Compound; Symmetry; Method; Volume-normalized absorption cross section of a small nanosphere in water (400–700 nm) [μm²/μm³]; Volume-normalized absorption cross section of a small nanosphere in water (700–1350 nm) [μm²/μm³]
VMn2Zn; P4/mmm; r2SCAN; 9.0; 3.3